## gas-phase reaction Hf(NMe2)(OMe)3 → HfH(OMe)3 + MeN=CH2
transition-state theory on PBE0-D3(BJ) results
remark: not checked against measurements; the saddle lies below the separated products
log10 of the high-pressure-limit rate constant in s⁻¹ at 200 °C: -7.9
log10 of the high-pressure-limit rate constant in s⁻¹ at 300 °C: -4.3
log10 of the high-pressure-limit rate constant in s⁻¹ at 400 °C: -1.8